Simulation summary

The O vacancy (V_O) in LaTa3O9 (P21/m, No. 11) (2e Wyckoff site, (x, y, z) = (0.08, 0.25, 0.99)) was studied in DD-RSH-CAM (remark: further charges may be stable; By its imaginary polar vibration the perfect crystal would distort at 0 K, and these numbers are for the undistorted form), where its (+1/+2) CTL above the VBM equals 5.74 eV, its (+1/+2) CTL below the CBM equals 0.00 eV, its (0/+1) CTL above the VBM equals 5.74 eV and its (0/+1) CTL below the CBM equals 0.00 eV.
Within r2SCAN with HSE06 band edges, a Nd dopant on a K site (Nd_K) in K2Zr(BO3)2 (R-3m, No. 166) (remark: further charges may be stable; 4f levels left out) is found to have a (+1/+2) CTL above the VBM of 4.31 eV, a (+1/+2) CTL below the CBM of 0.98 eV, a (0/+1) CTL above the VBM of 4.61 eV and a (0/+1) CTL below the CBM of 0.68 eV.
The Te vacancy (V_Te) in Ag2MgSiTe4 (I-42m, No. 121) was studied in DD-RSH-CAM (remark: further charges may be stable), where its (+1/+2) CTL above the VBM equals 0.38 eV, its (+1/+2) CTL below the CBM equals 1.33 eV, its (0/+1) CTL above the VBM equals 0.62 eV and its (0/+1) CTL below the CBM equals 1.08 eV.
Within r2SCAN with HSE06 band edges, Hf on the Na site (Hf_Na) in Na2HfSi2O7 (P-1, No. 2) (atomic position 2i: 0.26, 0.15, 0.51) (remark: further charges may be stable) is found to have a (+2/+3) CTL above the VBM of 4.25 eV, a (+2/+3) CTL below the CBM of 2.23 eV, a (+1/+2) CTL above the VBM of 4.96 eV, a (+1/+2) CTL below the CBM of 1.51 eV, a (0/+1) CTL above the VBM of 5.50 eV and a (0/+1) CTL below the CBM of 0.97 eV.
O on N's site in Ba2NH (R-3m) was studied in HSE (remark: further charges may be stable), where its (0/+1) CTL above the VBM equals 1.98 eV and its (0/+1) CTL below the CBM equals 0.00 eV.
Within r2SCAN with HSE06 band edges, Li on Mg's site in CaMg(AsO4)F (C2/c) is found to have a (-1/0) CTL above the VBM of 1.83 eV and a (-1/0) CTL below the CBM of 4.48 eV.
The C vacancy (V_C) in CaC2 (I4/mmm, No. 139) was studied in r2SCAN with HSE06 band edges, where its (0/+1) CTL above the VBM equals 1.67 eV and its (0/+1) CTL below the CBM equals 0.94 eV.
The O vacancy (V_O) in Sr3Ga4O9 (P-1, No. 2) (atomic position 2i: 0.3, 0.64, 0.91) was studied in HSE (remark: further charges may be stable), where its (0/+2) CTL above the VBM equals 2.61 eV and its (0/+2) CTL below the CBM equals 2.08 eV.
The O vacancy (V_O) in Y3BiO7 (P-1, No. 2) (atomic position 2i: 0.45, 0.36, 0.66) was studied in r2SCAN with HSE06 band edges (remark: further charges may be stable), where its (0/+2) CTL above the VBM equals 1.88 eV and its (0/+2) CTL below the CBM equals 1.17 eV.
Interstitial H (H_i) in pyrite-type FeSe2 was studied in r2SCAN with HSE06 band edges, where its (0/+1) CTL above the VBM equals 1.57 eV and its (0/+1) CTL below the CBM equals 0.01 eV.
The Al vacancy complexed with a Mg dopant on an Al site (V_Al–Mg_Al) in alpha-Al2O3 was studied in PBE0 (remark: Mg_Al–v_Al(0) can rearrange into a lower defect; Mg_Al–v_Al can rearrange into a lower defect), where its (-1/0) CTL above the VBM equals 1.91 eV.
Within r2SCAN with HSE06 band edges, interstitial H in Mg2OSe (Pmmn) is found to have a (-1/+1) CTL above the VBM of 2.17 eV and a (-1/+1) CTL below the CBM of 1.40 eV.